| crystal | symmetry | theory | remark | result |
|---|---|---|---|---|
| Sr$_2$Zn$_2$O$_2$TeS | P3m1, trigonal | r2SCAN+SOC | The undoped crystal's own electrons and holes change the coefficient by 10 μV/K or more up to 10¹⁸ per cm³ at 900 K, and the second set's often at heavier doping and lower temperature too. Those values hang on the gap, and on giving electrons and holes the same relaxation time. r2SCAN usually makes a gap too narrow. HSE06 gives these bands a gap of 1.30 eV | undoped carriers of each sign (600 K) 5.9e+15 per cm³; undoped carriers of each sign (900 K) 1.7e+17 per cm³ |
| lithium nickel oxide Li$_2$NiO$_3$ | C2/m, monoclinic | r2SCAN+U+SOC | - | undoped carriers of each sign (900 K) 4.2e+16 per cm³ |
| AgCuTiTe3 | C2/m | HSE06+SOC | - | undoped carriers of each sign (300 K) 7.9e+15 per cm³; undoped carriers of each sign (600 K) 1.7e+18 per cm³; undoped carriers of each sign (900 K) 1.3e+19 per cm³ |
| barium silver phosphide BaAgP | P6$_3$/mmc, hexagonal | r2SCAN+SOC | The undoped crystal's own electrons and holes change the coefficient by 10 μV/K or more up to 10¹⁸ per cm³ at 600 K and up to 10¹⁹ at 900 K, and the second set's often at heavier doping and lower temperature too. Those values hang on the gap, and on giving electrons and holes the same relaxation time. r2SCAN usually makes a gap too narrow. HSE06 gives these bands a gap of 0.74 eV | undoped carriers of each sign (300 K) 5.7e+15 per cm³; undoped carriers of each sign (600 K) 9.2e+17 per cm³; undoped carriers of each sign (900 K) 7.2e+18 per cm³ |
| calcium magnesium germanide CaMgGe | Pnma, orthorhombic | HSE06+SOC | - | undoped carriers of each sign (300 K) 6.7e+16 per cm³; undoped carriers of each sign (600 K) 2.9e+18 per cm³; undoped carriers of each sign (900 K) 1.5e+19 per cm³ |
| Ag3VSe3S | R3m | r2SCAN+SOC | The undoped crystal's own electrons and holes change the coefficient by 10 μV/K or more up to 10¹⁸ per cm³ at 600 K and up to 10¹⁹ at 900 K, and the second set's often at heavier doping and lower temperature too. Those values hang on the gap, and on giving electrons and holes the same relaxation time. r2SCAN usually makes a gap too narrow. HSE06 gives these bands a gap of 1.53 eV | undoped carriers of each sign (600 K) 3.4e+17 per cm³; undoped carriers of each sign (900 K) 7.5e+18 per cm³ |
| gallium aluminum telluride GaAl$_2$Te$_3$ | C2/m, monoclinic | r2SCAN+SOC | - | undoped carriers of each sign (900 K) 7.2e+15 per cm³ |
| CdAl$_4$P$_4$Se | R3m, rhombohedral | r2SCAN+SOC | - | undoped carriers of each sign (900 K) 1.5e+15 per cm³ |